Simulation summary

According to HISS, Sr<sub>2</sub>NbO<sub>4</sub> (I4/mmm, #139) (at 20 GPa) has a DOS near E<sub>F</sub> (about ±0.2 eV) of 0.230 states/eV per atom.

According to r2SCAN+D3(BJ), In<sub>3</sub>Ga<sub>2</sub>P<sub>2</sub>Sb<sub>3</sub> (C2, #5) has an atomic volume of 28 Å3/atom.

According to r2SCAN+D4+SOC, HgAt<sub>2</sub> (P4<sub>2</sub>/nmc, #137) has an E<sub>form</sub> of -0.2 eV per atom.

According to r²SCAN, B2CO (I-42d) has an E<sub>form</sub> of -1.0 eV per atom.

According to r²SCAN, Mo<sub>4</sub>CoP (I422, #97) has an electron-phonon resistivity at 300 K of 137 μΩ cm.

According to r²SCAN, MoP<sub>2</sub> (C2/m, #12) (at 3 GPa) has an atomic volume of 14 Å3/atom.

According to PBEsol, RbTlIn2Cl4 (P2/m) (+3.6% biaxial strain in the (010) plane) has a calculated minimum direct band gap of 1.920 eV.

According to r²SCAN, KAgRbIrH<sub>6</sub> (F-43m, #216) has an effective mass of electrons of 0.74 m0.

At the vdW-DF3-opt2 level, CaAl2P2 (R-3m) (remark: doubtful: the gap is so narrow that the bands may be inverted) shows an effective mass of electrons of 0.36 m0.

According to DD-r2SCANH, Zn<sub>2</sub>Pb<sub>2</sub>SeS<sub>3</sub> (Pm, #6) has a calculated minimum direct band gap of 2.886 eV.

At the r²SCAN level, Sb<sub>2</sub>OSe<sub>2</sub> (Cmc2<sub>1</sub>, #36) shows an E<sub>form</sub> of -0.5 eV per atom.

According to r2SCAN-L, Ba<sub>3</sub>ZnO (Pm-3m, #221) has a DOS near E<sub>F</sub> (about ±0.2 eV) of 1.020 states/eV per atom.

At the rev-vdW-DF2 level, gamma′-TaCo<sub>3</sub> (remark: without LO-TO splitting) shows a top zone-centre optical mode of 265 cm⁻¹.

According to PBEsol, Ca<sub>3</sub>PBr<sub>3</sub> (Pm-3m, #221) (-1% uniaxial strain along [001]) has an atomic volume of 28 Å3/atom.

At the PET-MAD-S 1.6 (machine-learned potential) level, ordered Sr<sub>0.75</sub>Ca<sub>0.25</sub>Br<sub>2</sub> (I4/mmm, #139) (+3% uniaxial strain along [001]) shows a wavenumber of the lowest-lying optical phonon at the Brillouin zone centre (negative if imaginary) of -26.38 cm⁻¹.

According to PBEsol, NbNiGe (F-43m, #216) has an E<sub>form</sub> of -0.3 eV per atom.